* NiAgCu12Ge2 (space group Imm2), -3.6% biaxial strain in the (001) plane, other dimensions held: r2SCAN meta-GGA DOS near E_F (about ±0.4 eV) 0.303 states/eV per atom, avg. in-plane stress (+ = tension) -15.47 GPa
* rhombohedral Ga7P2AsSb4 (space group R3m): DFT (PBEsol) volume per atom 25.2 A^3/atom
* La2NiO4 (space group I4/mmm), -1% biaxial strain in the (001) plane: DFT (PBEsol) (remark: doubtful) E(ε) − E(0) 1.939 meV/atom, avg. in-plane stress (+ = tension) -1.781 GPa
* orthorhombic FeGdGe2 (space group Cmcm): HSE06 hybrid DFT (remark: doubtful: it relaxed to a cell whose proportions differ from the given one's by over 8%) total magnetic moment per atom 2.50 μB per atom
* tetragonal calcium tungstate (space group I41/a), sheared by +6.75% between the [110] and [001] axes: DFT (PBEsol) absorption edge at α = 10 μm⁻¹ 4.399 eV, reflectance at 589 nm 15.15 %, index of refraction n for 589 nm light 2.275, imaginary part of the refractive index at 589 nm 0.000, index of refraction n for 193 nm light 2.244, imaginary part of the refractive index at 193 nm 0.911; vs experimental value: unstrained CaWO4 (I41/a): refractive index 1.92 (at 430 nm)
* trigonal CrBaPO6 (space group P312), constrained to the BaMoPO6 lattice: DFT (PBEsol) stiffness matrix element C44 34.37 GPa, largest on-site spin moment 1.093 μB, Voigt-Reuss-Hill Poisson ratio ν_VRH 0.274, v_L (polycrystal) 5.834 km/s, polycrystalline shear wave velocity 3.256 km/s, elastic Debye temperature θ_D 453.1 K
* triclinic C11H6ClO3P (space group P-1), 1.5 GPa: PBEsol+D3 calculated direct band gap 2.438 eV
* triclinic Sn2GeSi5 (space group P1): HSE06 hybrid DFT energy relative to the ordered Amm2 structure 5.948 meV/atom
* tetragonal Pd2Hf5 (space group I4/mmm): PET-OMat-S (machine-learned potential) volume per atom 20.3 A^3/atom
* FeCo10Ni (space group Pmm2), at 15 GPa: DFT (PBEsol) longest Co–neighbour distance in the first coordination sphere 2.425 angstrom, ΔV/V_0 -5.491 %
* triclinic C20H16Br2 (space group P-1), biaxial ε_∥ = -0.75%, (001) plane: rVV10 E(ε) − E(0) 0.085 meV/atom, avg. in-plane stress (+ = tension) -0.188 GPa
* InSiTe3, nanosheet, in-plane ε_xx = ε_yy = -1.5%: DFT (PBEsol) E(ε) − E(0) 4.309 meV/atom, mean in-plane 2D stress (positive = tensile) -1.102 N/m
* orthorhombic GaAlTe3 (space group Pmm2): DFT (PBEsol) calculated energy gap 0.16 eV
* tetragonal Co3CrV4 (space group P4/mmm): r2SCAN meta-GGA calculated energy gap 0.00 eV
* WCo2Zn (space group P4/mmm): SevenNet-l3i5 (machine-learned potential) (remark: doubtful: it relaxed to a cell whose proportions differ from the given one's by over 8%) lowest zone-centre optic mode frequency (negative when imaginary) 94.53 1/cm
* tetragonal CoFe2YC (space group P4/mmm): r2SCAN meta-GGA (remark: doubtful: two programs disagree under PBEsol) DOS near E_F (about ±0.2 eV) 0.819 states/eV per atom
* Ta3Co2Mo4 (space group P-3m1): vdW-DF2 DOS near E_F (about ±0.2 eV) 0.998 states/eV per atom, spin polarization around the Fermi energy 14.21 %, largest on-site spin moment 1.322 μB
* monoclinic CdSnMg2Se4 (space group C2/m): B3LYP calculated energy gap 1.21 eV
* tetragonal SnGeO4 (space group I41/amd): r2SCAN meta-GGA elastic Debye temperature θ_D 540.1 K
* HfZrSn2S8 (space group C2/m), -1.2% biaxial strain in the (001) plane: DFT (PBEsol) calculated direct band gap 0.281 eV
* tetragonal NbHf4N4 (space group I4/m): DFT (PBEsol) DOS near E_F (about ±0.2 eV) 0.322 states/eV per atom
* C15 Rh2Ca: r2SCAN meta-GGA a-axis length 7.512 angstrom, density ρ 7.705 g/cc, avg. NN distance r_NN 2.809 angstrom; vs experimental value: a = 7.51 Å (MgCu2 type)
* tetragonal IrTi (space group P4/mmm), -1.6% axial strain in the [110] direction: r2SCAN meta-GGA average transverse strain 0.613 %
* LiIn5S4Se4 (space group P-42m), +2% uniaxial strain along [110]: DFT (PBEsol) harmonic mean of the directional hole effective masses 0.377 mₑ, E(ε) − E(0) 1.653 meV/atom, uniaxial tensile stress (negative in compression) 1.113 GPa